We ran r²SCAN-D4//ωB97X-D3(BJ) on the gas-phase ion-pair formation e⁻ + InCl2(Me-amd) → InCl2⁻ + Me-amd⁺ (rearranged) + e⁻ (Me-amd: N,N'-dimethylacetamidinato) (remark: not checked against measurements) and found that its thermodynamic energy threshold E_thr at 0 K is 8.32 eV.
When the gas-phase dissociative ionization e⁻ + GeF4(PMe3) → GeF3(PMe3) + F⁺ + 2 e⁻ is calculated with ωB97M-V//ωB97X-D3(BJ) (remark: not checked against measurements), the thermodynamic energy threshold E_thr at 0 K is 22.60 eV.
We ran B2GP-PLYP-D3(BJ)//ωB97X-D3(BJ) on electron-impact ion-pair formation from gas-phase Ti(SH)3 yielding Ti(SH)2⁺ and SH⁻ (remark: not checked against measurements) and found that its thermodynamic energy threshold E_thr at 0 K is 8.70 eV.
When the gas-phase ion-pair formation e⁻ + GeMe2Cl → GeMe2⁺ + Cl⁻ + e⁻ is calculated with CCSD(T)//ωB97X-D3(BJ) (remark: not checked against measurements), the thermodynamic energy threshold E_thr at 0 K is 7.52 eV.
We ran B2GP-PLYP-D3(BJ)//ωB97X-D3(BJ) on gas-phase negative ion formation via e⁻ + RhClBr → RhBr + Cl⁻ (remark: not checked against measurements) and found that its thermodynamic energy threshold E_thr at 0 K is -0.61 eV.
When the gas-phase ion-pair formation e⁻ + AlHMeCl → AlHMe⁺ + Cl⁻ + e⁻ is calculated with r²SCAN-D4//ωB97X-D3(BJ) (remark: not checked against measurements), the thermodynamic energy threshold E_thr at 0 K is 8.30 eV.
We ran CCSD(T)//ωB97X-D3(BJ) on the gas-phase dissociative ionization e⁻ + LaCl2I → LaCl2 + I⁺ + 2 e⁻ (remark: not checked against measurements; includes a large, rough spin-orbit shift) and found that its thermodynamic energy threshold E_thr at 0 K is 14.07 eV.
When the gas-phase ion-pair formation e⁻ + GaH2(NMe3) → GaH2⁻ + NMe3⁺ + e⁻ is calculated with PBE0-D3(BJ)//ωB97X-D3(BJ) (remark: not checked against measurements), the thermodynamic energy threshold E_thr at 0 K is 7.35 eV.
We ran ωB97M-V//ωB97X-D3(BJ) on the electron-impact fragmentation of WHF gas into the cation WH⁺ and the atomic anion F⁻ (remark: not checked against measurements) and found that its thermodynamic energy threshold E_thr at 0 K is 10.30 eV.
When the gas-phase dissociative ionization e⁻ + Mo(NtBu)2Br → Mo(NtBu)Br⁺ + NtBu + 2 e⁻ is calculated with PBE0-D3(BJ)//ωB97X-D3(BJ) (remark: not checked against measurements), the thermodynamic energy threshold E_thr at 0 K is 11.52 eV.
We ran PBE0-D3(BJ)//ωB97X-D3(BJ) on the LaF + O⁺ + 2e⁻ channel in the electron ionization of gas-phase LaOF (remark: not checked against measurements) and found that its thermodynamic energy threshold E_thr at 0 K is 21.00 eV.
When the gas-phase EI fragmentation pathway WO2(NH2) + e⁻ → [WO2]⁺ + NH2 + 2e⁻ is calculated with ωB97M-V//ωB97X-D3(BJ) (remark: not checked against measurements), the thermodynamic energy threshold E_thr at 0 K is 13.50 eV.